Computed values

Compound; System; Method; Remark; +1/0 trap level above the valence band edge of amorphous Al2O3 [eV]
near-interface oxygen vacancy in a-Al2O3/a-SiO2; distance from interface 1 into the amorphous Al2O3: 1.2 Å; HSE06 hybrid DFT; "one site in one model; a metastable level; this method missed its lab check"; 3.41